r2SCAN gives F at the O position in alpha-alumina (charge -1, atom: Al with 4 O at 1.86 to 2.42 Å and 1 F at 1.91 Å, 1.5 Å from the defect) a Bader charge of Al (ground state) of 1.84 e and a change in the Bader charge of Al (from the perfect crystal) of -0.67 e.